First-principles data

crystal & space group & method & result \\
\hline
CdBaS2O8 & R-3 & HSE06 & m_e* 0.59 m₀ \\
AgKCsSb & Ama2 & HSE06 & heat of formation -0.44 eV per atom \\